{"compound": "hafnium molybdenum antimonide (Hf2MoSb)", "space_group": "P4/mmm, No. 123", "method": "r2SCAN", "wavelength at the reflectance minimum [nm]": 400, "reflectivity at the dip [%]": 47}
{"compound": "intermetallic MgAl8", "space_group": "I4/mmm, No. 139", "method": "r2SCAN", "wavelength at the reflectance minimum [nm]": 720, "reflectivity at the dip [%]": 81}
{"compound": "tungsten molybdenum silicide (W2Mo3Si3)", "space_group": "Ibam, No. 72", "method": "r2SCAN", "wavelength at the reflectance minimum [nm]": 520, "reflectivity at the dip [%]": 51}
{"compound": "intermetallic Sc3ZrCo2", "space_group": "Pmc2_1, No. 26", "method": "r2SCAN", "wavelength at the reflectance minimum [nm]": 570, "reflectivity at the dip [%]": 50}